Q: What does PBE0 give for CsCaP in P4/nmm, no. 129?
A: The theoretical bandgap is 3.2 eV.